Zr3CN2 [Immm]
functional: PET-OMat-S (machine-learned potential)
mean atomic volume: 12.4 A^3/atom

BeTe [#136], under an applied pressure of 2 GPa
functional: GFN1-xTB (tight binding)
mean atomic volume: 22.1 A^3/atom